According to r²SCAN+rVV10, hydroxylated wurtzite ZnO(0001), with 5.6 bridging OH per nm², after adsorbing 7.4 HF per nm² (1.08 nm² cell) (remark: a rebuilt layer, which a real surface needn't reach; the polar slab has an unscreened field) has a broken back-bond count per simulation cell of 15.
According to r²SCAN+rVV10, α-quartz SiO2(0001) with 9.7 geminal silanols per nm², after replacing 9.7 OH per nm² by Cl (1.44 nm² cell) (remark: a rebuilt layer, which a real surface needn't reach) has a broken back-bond count per simulation cell of 1.
According to r²SCAN+rVV10, bare buckled-dimer Si(100), p(2×2) cell, following bromine adsorption to 10.2 × 10¹⁴ cm⁻² (cell area 1.18 nm²) (remark: a rebuilt layer, which a real surface needn't reach) has a broken back-bond count per simulation cell of 5.
At the r²SCAN+rVV10 level, initially clean TiN(100) after adsorption of 1.4 H atoms per nm² (cell area 0.71 nm²) shows a broken back-bond count per simulation cell of 0.0.
At the r²SCAN+rVV10 level, initially unpassivated ruthenium (0001) surface with sulfur adsorbed to an areal density of 7.9 atoms/nm² (cell area 0.76 nm²) shows a broken back-bond count per simulation cell of 0.0.
According to r²SCAN+rVV10, a rearranged configuration of the OH-covered amorphous InGaZnO₄ surface after exchange of 5.2 OH groups per nm² for Br (cell area 1.16 nm²) (remark: a rebuilt layer, which a real surface needn't reach; one patch of a glass that a learned potential made) has a broken back-bond count per simulation cell of 6.
According to r²SCAN+rVV10, initially bare cubic TaN(100), after replacing 2.6 N per nm² by O (0.77 nm² cell) (remark: a rebuilt layer, which a real surface needn't reach; r2SCAN+rVV10's magnetism here may be an artefact; the starting surface has a lower form) has a broken back-bond count per simulation cell of 2.
According to r²SCAN+rVV10, F-containing a-HfO₂ after O → 2 F exchange at 0.8 O/nm² (rearranged structure) (cell area 1.20 nm²) (remark: one patch of a glass that a learned potential made) has a broken back-bond count per simulation cell of 0.0.
According to r²SCAN+rVV10, hydroxylated anatase-phase TiO₂(001), 4.7 terminal OH per nm², after adsorbing 3.1 HF per nm² (cell area 1.28 nm²) has a broken back-bond count per simulation cell of 0.0.
According to r²SCAN+rVV10, bare buckled-dimer Ge(100), p(2×2) cell, following oxygen adsorption to 12.5 × 10¹⁴ cm⁻² (cell area 1.28 nm²) (remark: a rebuilt layer, which a real surface needn't reach) has a broken back-bond count per simulation cell of 18.
At the r²SCAN+rVV10 level, a rearranged form of amorphous Si3N4 with F and NH, after replacing 0.9 N per nm² by 3 F each (1.16 nm² cell) (remark: one patch of a glass that a learned potential made) shows a broken back-bond count per simulation cell of 0.0.
At the r²SCAN+rVV10 level, MgO(100) (initially clean) + 8.5 HBr(ads) per nm² (cell area 1.41 nm²) (remark: a rebuilt layer, which a real surface needn't reach) shows a broken back-bond count per simulation cell of 20.
At the r²SCAN+rVV10 level, HF/hydroxylated β-Ga₂O₃(010) (HF coverage 4.4 nm⁻², initial terminal OH 5.8 nm⁻², initial bridging OH 5.8 nm⁻²) (cell area 1.37 nm²) shows a broken back-bond count per simulation cell of 0.0.
According to r²SCAN+rVV10, initially clean NiAl(110) after adsorption of 4.3 O atoms per nm² (cell area 0.92 nm²) has a broken back-bond count per simulation cell of 0.0.
At the r²SCAN+rVV10 level, initially unpassivated copper (111) surface with fluorine adsorbed to an areal density of 13.7 atoms/nm² (cell area 0.66 nm²) (remark: a rebuilt layer, which a real surface needn't reach) shows a broken back-bond count per simulation cell of 15.
At the r²SCAN+rVV10 level, the initially clean (101̄0) surface of AlN after 6.5 N per nm² have each been replaced by 3 F (cell area 0.93 nm²) (remark: a rebuilt layer, which a real surface needn't reach) shows a broken back-bond count per simulation cell of 2.
At the r²SCAN+rVV10 level, initially bare Mo(110), after adsorbing 14.3 Cl per nm² (0.84 nm² cell) (remark: a rebuilt layer, which a real surface needn't reach) shows a broken back-bond count per simulation cell of 6.
At the r²SCAN+rVV10 level, initially unpassivated silver (100) surface with bromine adsorbed to an areal density of 18.1 atoms/nm² (cell area 1.33 nm²) (remark: a rebuilt layer, which a real surface needn't reach) shows a broken back-bond count per simulation cell of 80.
According to r²SCAN+rVV10, 4H-SiC(0001), with one H on each top Si atom, after adsorbing 8.1 H per nm² (cell area 0.98 nm²) (remark: a rebuilt layer, which a real surface needn't reach; on the hexagonally stacked one of this polytype's two terraces) has a broken back-bond count per simulation cell of 8.
According to r²SCAN+rVV10, initially unpassivated aluminum (110) surface with sulfur adsorbed to an areal density of 17.8 atoms/nm² (cell area 0.90 nm²) (remark: a rebuilt layer, which a real surface needn't reach) has a broken back-bond count per simulation cell of 54.
According to r²SCAN+rVV10, fluorinated α-Al₂O₃(0001) with a bridging F coverage of 15.3 per nm², in which 0.7 O per nm² have been replaced by 2 F each (cell area 1.37 nm²) (remark: a rebuilt layer, which a real surface needn't reach) has a broken back-bond count per simulation cell of 2.
According to r²SCAN+rVV10, initially clean m-ZrO₂(1̄11) with an adsorbed HBr density of 6.8 × 10¹⁴ cm⁻² (cell area 1.33 nm²) (remark: a rebuilt layer, which a real surface needn't reach) has a broken back-bond count per simulation cell of 6.
At the r²SCAN+rVV10 level, HBr-treated bixbyite In₂O₃(111) (bare before treatment, 5.1 HBr/nm² adsorbed) (cell area 1.78 nm²) (remark: a rebuilt layer, which a real surface needn't reach) shows a broken back-bond count per simulation cell of 4.
According to r²SCAN+rVV10, Si₀.₅Ge₀.₅(100)(2×1) with one Cl per dimer atom, after Cl-to-F exchange of 0.8 Cl/nm² (cell area 1.23 nm²) (remark: one random arrangement of the alloy) has a broken back-bond count per simulation cell of 0.0.